Calculations on Hg₂Ca₃As₂P₂ (Cm, no. 8) with r2SCAN meta-GGA yield a density of electronic states g(E) within roughly 0.4 eV on either side of the Fermi level of 0.078 states/eV per atom and a mixing enthalpy with respect to C2/m Ca₃Hg₂As₄ and C2/m Ca₃Hg₂P₄ of 7.903 meV atom⁻¹.